Calculated properties

PbCdBr4, sheet, strained -0.5% along both in-plane axes by PET-OMAD-S+D3(BJ) (machine-learned potential) -> ΔE vs. the undeformed cell 0.203 meV per atom, average in-plane stress (tensile positive) -0.134 N/m
ZnSiN2 [P3m1], under uniaxial strain of +1.6% in the [1-100] direction by PET-OMAD-S (machine-learned potential) -> ΔE vs. the undeformed cell 2.118 meV per atom, σ (uniaxial, tension positive) 4.110 GPa
WMoS2Se2 [P3m1], +2% biaxial strain parallel to (0001), zero out-of-plane strain by PBE+D3(BJ) -> ΔE vs. the undeformed cell 11.63 meV per atom, mean biaxial stress (tension positive) 4.828 GPa
NaMgAs [P4/nmm], uniaxially strained by +1.5% along [001], zero transverse strain by DFT (PBE) -> ΔE vs. the undeformed cell 0.802 meV per atom, σ (uniaxial, tension positive) 0.900 GPa
2D layered Cs3Sb2I9, +1.6% (0001) biaxial strain by DFT (PBE) -> ΔE vs. the undeformed cell 1.014 meV per atom, mean biaxial stress (tension positive) 0.204 GPa
Al7InN4P4 [Cm], +3% biaxial strain parallel to (010), zero out-of-plane strain by DFT (PBE) -> ΔE vs. the undeformed cell 23.16 meV per atom, mean biaxial stress (tension positive) 7.549 GPa
GeSi9 [R3m], -2% uniaxial strain along [1-100] by Tersoff (force field) -> ΔE vs. the undeformed cell 3.542 meV per atom, σ (uniaxial, tension positive) -2.767 GPa
rutile (TiO2), +0.75% (001) biaxial strain by r2SCAN meta-GGA -> ΔE vs. the undeformed cell 1.150 meV per atom, mean biaxial stress (tension positive) 2.819 GPa
21R-SiC [R3m], +2.4% (0001) biaxial strain by EDIP (force field) -> ΔE vs. the undeformed cell 18.32 meV per atom, mean biaxial stress (tension positive) 11.45 GPa
In4As3P [P-43m], +2.4% (001) biaxial strain by PBE+D3(BJ) -> ΔE vs. the undeformed cell 6.571 meV per atom, mean biaxial stress (tension positive) 1.574 GPa
AgInTe2 [P-4m2], shear strain of +1.2% between the [001] and [110] directions by PBEsol+D3 -> ΔE vs. the undeformed cell 0.242 meV per atom, σ_shear 0.188 GPa
Pt3Al7 [Im-3m], -2% (110) biaxial strain by MEAM (force field) (remark: doubtful: the cells may differ in a second way, such as a distortion that only some of them made, so their differences needn't come from the stated change) -> ΔE vs. the undeformed cell -98.34 meV per atom, mean biaxial stress (tension positive) 1.464 GPa